Computed values

Crystal & Space group & System & Functional & Remark & Result \\
\hline
orthorhombic Ba2SiO4 & Pnma & Fe substituting for Si, 1 in 4 & r²SCAN & - & total magnetization of the cell 4 Bohr magnetons; largest on-site spin moment 2.903 Bohr magnetons \\
Zn$_{3}$AsCl$_{3}$ & Pm & neutral arsenic antisite on the chlorine site (site 3 of 3), 28 atoms/cell & GGA-PBEsol & doubtful: the moment doesn't fit the electron count, so bands are partly filled on this k-mesh & total magnetization of the cell 1.63 Bohr magnetons; largest on-site spin moment 0.465 Bohr magnetons \\
MnSn$_{2}$SbO$_{8}$ & Cmmm & neutral antimony antisite on the tin site, 24 atoms/cell & HSEsol & - & total magnetization of the cell 8.963 Bohr magnetons; largest on-site spin moment 4.282 Bohr magnetons \\
AgZn$_{2}$AlO$_{4}$ & I-42m & nitrogen on the oxygen site, 1 in every 20 substituted & SCAN+rVV10 & - & total magnetization of the cell 1 Bohr magnetons; largest on-site spin moment 0.366 Bohr magnetons \\
α-RbN$_{3}$ & I4/mcm & strontium on the rubidium site, 1 in every 8 substituted & r²SCAN & doubtful & total magnetization of the cell 0.000 Bohr magnetons; largest on-site spin moment 0.000 Bohr magnetons \\
Al5PAsSb3 & R3m & Ge substituting for Al (next to 3 P and 1 Sb), 1 in 20 & HSE & doubtful & total magnetization of the cell 0.500 Bohr magnetons; largest on-site spin moment 0.077 Bohr magnetons \\
Fr$_{4}$TeO$_{5}$ & I4 & tantalum on the tellurium site, 1 in every 4 substituted & OFR2 & - & total magnetization of the cell 1 Bohr magnetons \\
Ga$_{3}$Al$_{5}$P$_{4}$As$_{4}$ & R3m & neutral phosphorus vacancy defect (site 3 of 4), 48 atoms/cell & DFT-LDA & doubtful & total magnetization of the cell 0.357 Bohr magnetons; largest on-site spin moment 0.031 Bohr magnetons \\